At the r2SCAN level, the (11̄0) face of Pb₁₅RhS₃₂ (space group P1, #1) shows a surface energy σ of 0.3 J m⁻². According to r2SCAN+rVV10, the (110) face of GaInMgS₄ (space group P4₁22, #91) has a surface energy σ of 0.7 J m⁻². At the r2SCAN level, the (001) face of BiCuS₃Sr (space group Cmcm, #63) shows a surface energy σ of 0.3 J m⁻². At the r2SCAN level, the (201) face of AlBMgO₅Zn (space group Pbam, #55) shows a surface energy σ of 1.1 J m⁻². At the r2SCAN level, the (110) face of RhTcV₆ (space group I4/mmm, #139) shows a surface energy σ of 3.3 J m⁻². At the r2SCAN level, the (001) face of CuPt₂Zr (space group Pmmn, #59) shows a surface energy σ of 1.5 J m⁻². At the r2SCAN level, the (112̄1) face of CuMgSm (space group P6̄2m, #189) shows a surface energy σ of 1.0 J m⁻². At the r2SCAN level, the (001) face of La₆O₆Se₃Te₂Zn₂ (space group Imm2, #44) shows a surface energy σ of 0.7 J m⁻². According to r2SCAN+D4, the (100) surface of B2TeO6 (space group P21/c) has a surface energy σ of 1.1 J m⁻². According to r2SCAN, the (001) face of Al₂MgN₆Ta₂W (space group Cmcm, #63) has a surface energy σ of 2.9 J m⁻². According to r2SCAN, the (1-20) surface of Ag13Zn2 (space group P-1) has a surface energy σ of 1.0 J m⁻². At the r2SCAN+rVV10 level, the (101̄) face of Ge₆SbSc₃Te₁₂ (space group P1̄, #2) shows a surface energy σ of 0.4 J m⁻². At the r2SCAN level, the (10-11) surface of Ir2SnTe (space group P-6m2) shows a surface energy σ of 0.9 J m⁻². According to r2SCAN+rVV10, the (010) face of Ba₃C₆Sr (space group P1̄, #2) has a surface energy σ of 0.6 J m⁻². At the r2SCAN level, the (101̄) face of O₁₁Sr₄Zr₄ (space group Pm, #6) (remark: may be polar) shows a surface energy σ of 1.2 J m⁻². At the r2SCAN level, the (110) face of GeLaSe (space group P4/nmm, #129) shows a surface energy σ of 0.3 J m⁻². At the r2SCAN level, the (011) face of AgBi₁₀LaO₂₈Ta₄ (space group P1, #1) shows a surface energy σ of 0.7 J m⁻². According to PBEsol, the (601) face of C₄Sc₄Ta (space group C2/m, #12) has a surface energy σ of 1.8 J m⁻². According to r2SCAN, the (131̄) face of Cu₃GaMgO₆Sn (space group C2, #5) has a surface energy σ of 0.9 J m⁻². At the r2SCAN level, the (3-1-21) surface of Zn2SiO4 (space group R-3) shows a surface energy σ of 1.2 J m⁻². At the r2SCAN+rVV10 level, the (100) face of SSe₅ (space group C2, #5) shows a surface energy σ of 0.2 J m⁻². According to r2SCAN+rVV10, the (011̄5) face of AsHgP (space group R3m, #160) (remark: may be polar) has a surface energy σ of 0.5 J m⁻². At the PBEsol level, the (103) surface of HfZrFe4Si2 (space group P4/mmm) (no spin) shows a surface energy σ of 2.8 J m⁻². At the r2SCAN level, the (001) face of Ag₅CsSe₃ (space group P4₂/mnm, #136) shows a surface energy σ of 0.4 J m⁻². At the r2SCAN level, the (100) face of GdNaO₄₈V₁₆Zn₆ (space group C2, #5) shows a surface energy σ of 0.7 J m⁻². According to r2SCAN, the (010) face of AlGa₁₅HfO₄₀Sn₇ (space group P1, #1) (remark: may be polar) has a surface energy σ of 1.1 J m⁻². At the r2SCAN+rVV10 level, the (10-2) surface of La2Zn3Cl12 (space group C2/c) shows a surface energy σ of 0.3 J m⁻². At the r2SCAN level, the (110) face of Ca₃O₁₂W₂Zn₃ (space group Ia3̄d, #230) shows a surface energy σ of 1.1 J m⁻². According to r2SCAN, the (10-14) surface of CrTiN2 (space group R-3m) has a surface energy σ of 1.5 J m⁻². At the r2SCAN level, the (019) face of Ni₂Pt₇ (space group Immm, #71) shows a surface energy σ of 1.6 J m⁻². At the r2SCAN level, the (101) face of Na₆S₈SiW (space group I4̄, #82) shows a surface energy σ of 0.3 J m⁻². According to r2SCAN, the (110) face of LaNbO₃ (space group Pnma, #62) has a surface energy σ of 1.0 J m⁻².